Relaxed structures from a DFT study of Ni substituting for Cu at the (112)[1-10] symmetric tilt grain boundary in θ-CuAl2

They can include metastable forms and reference structures, such as a clean host or a free molecule. Learned potentials proposed many of the starting structures, and made any amorphous part.

A bicrystal and its third vector (Al92Cu45Ni), relaxed in r2SCAN:
138
Lattice="8.4873 4.8752 -0.0019 0 9.7504 0.0012 -0.0071 0.0029 24.1276" pbc="T T T"
Cu 2.207 10.496 0.026
Al 5.262 6.221 0.242
Cu 5.405 8.663 0.212
Al 5.38 11.352 0.303
Al 1.021 3.473 0.856
Al 1.047 8.434 1.059
Cu 7.336 7.25 1.549
Cu 3.238 2.314 1.649
Cu 3.24 7.187 1.645
Cu 7.444 12.097 1.564
Al 6.688 4.681 1.798
Al 3.842 9.619 1.832
Al 6.831 9.659 1.849
Al 3.941 4.653 1.852
Al 1.088 1.121 2.41
Al 1.133 5.892 2.399
Al 5.323 7.296 3.091
Al 5.347 12.131 3.078
Cu 7.455 6.049 3.745
Al 2.425 3.539 3.83
Cu 3.231 6.006 3.82
Al 2.444 8.41 3.831
Al 8.256 8.436 3.793
Cu 3.223 10.899 3.834
Cu 7.494 10.935 3.799
Al 8.26 13.336 3.773
Al 5.354 4.739 4.465
Al 5.353 9.62 4.471
Al 1.099 1.231 5.229
Al 1.119 6.104 5.235
Cu 7.476 4.853 5.846
Al 3.998 2.383 5.907
Cu 3.228 4.814 5.916
Al 3.993 7.255 5.904
Al 6.708 7.288 5.865
Cu 3.231 9.698 5.908
Cu 7.472 9.727 5.87
Al 6.706 12.172 5.871
Al 1.102 3.581 6.538
Al 1.104 8.451 6.526
Al 5.357 4.912 7.286
Al 5.353 9.791 7.304
Al 8.266 6.141 7.926
Cu 7.481 8.529 7.95
Al 8.282 11.029 7.931
Cu 3.227 3.63 8.013
Al 2.454 6.071 8.008
Cu 3.227 8.491 7.994
Al 2.446 10.957 7.981
Cu 7.482 13.409 7.952
Al 5.352 7.252 8.623
Al 5.356 12.141 8.629
Al 1.106 8.708 9.319
Al 1.085 3.691 9.353
Al 6.724 4.978 9.86
Al 6.773 9.891 9.856
Al 3.943 9.704 10.024
Cu 3.196 2.359 10.119
Al 3.854 4.784 10.139
Cu 3.202 7.274 10.129
Cu 7.407 7.38 10.167
Cu 7.41 12.292 10.218
Al 1.041 6.148 10.773
Al 1.138 1.436 11.155
Al 5.344 6.647 11.401
Al 5.235 11.609 11.387
Al 0.227 8.771 11.842
Al 0 3.876 11.895
Cu 5.961 9.115 11.986
Cu 6.293 4.149 12.108
Cu 3.078 5.989 12.303
Al 3.205 8.428 12.308
Al 3.045 3.243 12.388
Al 7.448 11.153 12.923
Al 7.456 6.207 13.154
Ni 1.01 2.553 13.624
Cu 1.139 7.377 13.609
Cu 5.23 7.444 13.708
Cu 5.237 12.319 13.715
Al 1.789 10.011 13.841
Al 1.616 4.945 13.893
Al 4.632 5.003 13.888
Al 4.54 9.981 13.917
Al 7.37 8.708 14.457
Al 7.384 13.504 14.473
Al 3.086 2.506 15.104
Al 3.151 7.336 15.142
Al 0.227 1.323 15.792
Al 0.229 6.207 15.846
Cu 1.025 8.596 15.79
Cu 0.982 3.711 15.872
Cu 5.236 3.729 15.895
Al 6.03 6.217 15.89
Cu 5.254 8.626 15.875
Al 6.055 11.096 15.889
Al 3.122 5.018 16.533
Al 3.124 9.901 16.511
Al 7.353 8.54 17.297
Al 7.376 13.408 17.279
Al 1.766 2.469 17.933
Cu 1.001 4.916 17.93
Al 1.763 7.357 17.915
Cu 0.995 9.793 17.888
Cu 5.244 4.936 17.965
Al 4.48 7.38 17.955
Cu 5.242 9.824 17.968
Al 4.475 12.253 17.963
Al 7.369 6.182 18.577
Al 7.37 11.061 18.591
Al 3.113 9.727 19.335
Al 3.121 4.852 19.359
Cu 0.989 1.23 20.002
Al 0.191 3.613 19.987
Al 6.029 3.681 20.042
Cu 0.993 6.118 20.005
Cu 5.244 6.147 20.047
Al 0.205 8.501 19.98
Al 6.018 8.565 20.054
Cu 5.245 11.01 20.065
Al 3.112 2.497 20.68
Al 3.119 7.391 20.677
Al 7.37 5.943 21.371
Al 7.385 10.934 21.395
Al 1.712 4.753 21.903
Al 1.741 9.661 21.913
Al 4.541 4.937 22.082
Cu 1.064 7.257 22.234
Cu 5.269 7.364 22.182
Al 4.6 9.847 22.166
Cu 5.266 12.274 22.177
Cu 1.063 2.35 22.278
Al 7.427 8.487 22.797
Al 7.343 13.245 23.089
Al 3.228 3.054 23.447
Al 3.132 7.99 23.453
Al 8.246 5.865 23.906
Al 8.454 10.741 23.931
Cu 2.488 5.53 24.052
